First-principles data

Formula & Symmetry & System & Method & Result \\
\hline
Ta6Ge2P & P-62m & - & r2SCAN & density 14.28 g/cm³; mean distance to the nearest neighbour 2.612 Å; lattice constant a 7.109 Å; lattice constant c 3.353 Å; mean distance from the Ta site to its first shell of neighbours 2.893 Å \\
ordered ScZr₀.₅Ti₀.₅In & P3̄m1, #164 & - & LDA (VWN) & net magnetic moment 0.34 μB/atom \\
ordered Mg₀.₇₅Zn₀.₂₅O & R3̄m, #166 & - & HSE06 & computed band gap 5.19 eV \\
HfPd6In & P4/mmm & - & r2SCAN & lowest optical phonon at the zone centre (negative if imaginary) 92.70 cm⁻¹ \\
Sc3CoAl3Ge2 & P-62m & - & PBEsol+DMFT & largest lasting moment of a d shell in the paramagnet 0.055 μB; largest instantaneous moment of a d shell 1.373 μB; mass enhancement of the quasiparticles 1.068 \\
CrGe₂ & I4/mmm, #139 & - & HSE06 & shear modulus (Hill average) 138.4 GPa; Young's modulus (Hill average) 326.5 GPa; elastic constant C11 316.6 GPa; elastic constant C12 97.57 GPa; elastic constant C13 95.82 GPa; elastic constant C33 317.2 GPa \\
KLiS & P-6m2 & - & optPBE-vdW & shear modulus (Hill average) 18.70 GPa; Young's modulus (Hill average) 45.86 GPa; elastic constant C11 66.12 GPa; elastic constant C12 19.60 GPa; elastic constant C13 8.79 GPa \\
Rb₃PSe₄ & I4̄3m, #217 & - & LDA & volume 31.3 Å³/atom \\
ordered Sc₀.₅Ga₀.₂₅Al₀.₂₅N & I4̄, #82 & (001) in-plane biaxial strain of +1.6% & HSE06 & computed band gap 3.98 eV \\
Sn₂YN₃ & I4/mmm, #139 & - & MS0 & density of states within about 0.2 eV of the Fermi level 0.290 states/eV per atom \\
delafossite CuYO₂ & R3̄m, #166 & ε_[112̄0] = -1%, uniaxial & PBEsol & energy relative to the unstrained cell 0.708 meV/atom; uniaxial stress, positive in tension -1.511 GPa \\
CsYIn2I4Br2 & P1 & - & r2SCAN & hole mass (harmonic mean over directions) 0.948 m_e; highest zone-centre vibration of the computed cell 175.6 cm⁻¹; energy of mixing from CsYIn2Br6 and CsYIn2I6 in the R3 structure -3.678 meV/atom \\
Ba3GaO & Pm-3m & - & PBEsol & bulk modulus 37 GPa \\
InSc₂Se & R3̄m, #166 & - & PBEsol & density of states within about 0.2 eV of the Fermi level 0.555 states/eV per atom; mean Fermi velocity 3.763 10⁵ m/s; shear modulus (Hill average) 38.80 GPa; Young's modulus (Hill average) 99.44 GPa; elastic constant C11 125.3 GPa; elastic constant C12 35.65 GPa \\
Zn₂OS & Pmmn, #59 & - & r2SCAN+rVV10 & mean electron effective mass 0.42 m_e \\
ordered Cs₀.₂₅K₀.₂₅Rb₀.₅LiTe & I4mm, #107 & (001) in-plane biaxial strain of -1.5% & r2SCAN & lattice constant a 6.905 Å; lattice constant c 16.28 Å; density 3.771 g/cm³; mean distance to the nearest neighbour 3.121 Å; shortest distance from Cs to its first shell of neighbours 3.731 Å; longest distance from Cs to its first shell of neighbours 3.796 Å \\